First-principles data

With PET-MAD-S 1.6 (machine-learned potential), we obtain for La₃ZnIn₂ (P4/mmm) (+1.5% biaxial strain in the (001) plane) (remark: without LO-TO splitting) a highest optical phonon frequency at Γ of 113 1/cm.
Calculations on Ti₆InBi (Pm3̄) with N12 (remark: without LO-TO splitting) yield a highest optical phonon frequency at Γ of 279 1/cm.
With MACE-MPA-0 (machine-learned potential), we obtain for Nb₃Au₂ (I4/mmm) (+1.2% biaxial strain in the (001) plane) (remark: without LO-TO splitting) a highest optical phonon frequency at Γ of 187 1/cm.
Calculations on SrCa₂Al (P4/mmm) with PET-OMat-S (machine-learned potential) (remark: without LO-TO splitting) yield a highest optical phonon frequency at Γ of 197 1/cm.
Calculations on TaMo₄ (R3̄m) with EAM (force field) (remark: without LO-TO splitting) yield a highest optical phonon frequency at Γ of 254 1/cm.
With GGA-PBEsol, we obtain for V2Cr3 (I4/mmm) (+1% biaxial strain in the (110) plane) (remark: without LO-TO splitting) a highest optical phonon frequency at Γ of 331 1/cm.
With GGA-PBEsol, we obtain for GaAl₃N₄ (Amm2) (-0.5% biaxial strain in the (001) plane) (remark: without LO-TO splitting) a highest optical phonon frequency at Γ of 721 1/cm.
With GGA-PBEsol, we obtain for Ga₂AlSb₃ (I4̄m2) (remark: without LO-TO splitting) a highest optical phonon frequency at Γ of 328 1/cm.
Calculations on BaLiSn (P6₃/mmc) with HSE06 (remark: without LO-TO splitting) yield a highest optical phonon frequency at Γ of 280 1/cm.
With GGA-PBEsol, we obtain for VWGe₂Si₂ (C2/m) (remark: without LO-TO splitting) a highest optical phonon frequency at Γ of 379 1/cm.
Calculations on Hg₂Cd₂Se₃Te (P4̄m2) with GGA-PBEsol (remark: without LO-TO splitting) yield a highest optical phonon frequency at Γ of 177 1/cm.
Calculations on NaCdBi (F4̄3m) with SOGGA (remark: without LO-TO splitting) yield a highest optical phonon frequency at Γ of 165 1/cm.
Calculations on Zn₃HgS₃Te (Pmm2) with r²SCAN (remark: without LO-TO splitting) yield a highest optical phonon frequency at Γ of 302 1/cm.
Calculations on In₂Al₂PAs₃ (P4̄m2) (-1% biaxial strain in the (110) plane) with HSE12 (remark: without LO-TO splitting) yield a highest optical phonon frequency at Γ of 384 1/cm.
Calculations on Pd₃Zn (Pm3̄m) (+1.5% biaxial strain in the (001) plane) with WC (remark: without LO-TO splitting) yield a highest optical phonon frequency at Γ of 227 1/cm.
With GGA-PBEsol, we obtain for BaYSe₂F (P4/mmm) (remark: without LO-TO splitting) a highest optical phonon frequency at Γ of 431 1/cm.
With r²SCAN, we obtain for Hf₂TiMnAl₃ (P6mm) (-2% uniaxial strain along [11-20]) (remark: doubtful; without LO-TO splitting) a highest optical phonon frequency at Γ of 495 1/cm.
With BLYP, we obtain for LaPbSbO6 (P312) (remark: without LO-TO splitting) a highest optical phonon frequency at Γ of 592 1/cm.
With PET-OMat-S+D3(BJ) (machine-learned potential), we obtain for ZrMo2O8 (C2/m) (+3.38% shear strain between [100] and [010]) (remark: without LO-TO splitting) a highest optical phonon frequency at Γ of 946 1/cm.
Calculations on Ni₂CuAl₃ (Cmmm) with HISS (remark: without LO-TO splitting) yield a highest optical phonon frequency at Γ of 346 1/cm.
Calculations on WRh₃ (Pm3̄m) with GGA-PBEsol (remark: without LO-TO splitting) yield a highest optical phonon frequency at Γ of 219 1/cm.
With r²SCAN, we obtain for Ca₂Nb₂O₇ (C2/m) (remark: without LO-TO splitting) a highest optical phonon frequency at Γ of 881 1/cm.
With rev-vdW-DF2, we obtain for SrPdSb (P6̄m2) (+1% uniaxial strain along [1-100]) (remark: without LO-TO splitting) a highest optical phonon frequency at Γ of 185 1/cm.
With GGA-PBEsol, we obtain for TaNb2Sb3 (Imm2) (at 1.5 GPa) (remark: without LO-TO splitting) a highest optical phonon frequency at Γ of 250 1/cm.
Calculations on Sr₂FeH₆ (Fm3̄m) with PET-OMAD-S (machine-learned potential) (remark: without LO-TO splitting) yield a highest optical phonon frequency at Γ of 1658 1/cm.
Calculations on CaCrMnP₂ (I4̄m2) with PET-OMat-S (machine-learned potential) (remark: without LO-TO splitting) yield a highest optical phonon frequency at Γ of 392 1/cm.
With PET-OMat-S+D3(BJ) (machine-learned potential), we obtain for Sc₂InYN₄ (R3̄m) (remark: without LO-TO splitting) a highest optical phonon frequency at Γ of 617 1/cm.
Calculations on Mg₆ZnO₇ (Immm) with GGA-PBEsol (remark: without LO-TO splitting) yield a highest optical phonon frequency at Γ of 652 1/cm.
With PET-OMAD-S (machine-learned potential), we obtain for Pb2Ge3C (Cm) (remark: without LO-TO splitting) a highest optical phonon frequency at Γ of 590 1/cm.
Calculations on ZnCdSn3O8 (Cm) (+1.5% uniaxial strain along [010], other dimensions held) with r²SCAN (remark: without LO-TO splitting) yield a highest optical phonon frequency at Γ of 661 1/cm.
Calculations on hexagonal Mn₃Ge (P6₃/mmc) (+1.6% biaxial strain in the (0001) plane) with r²SCAN (remark: without LO-TO splitting) yield a highest optical phonon frequency at Γ of 258 1/cm.
Calculations on Mg2AgInSe4 (I-42m) (-0.75% biaxial strain in the (100) plane) with PET-OMat-S (machine-learned potential) (remark: without LO-TO splitting) yield a highest optical phonon frequency at Γ of 268 1/cm.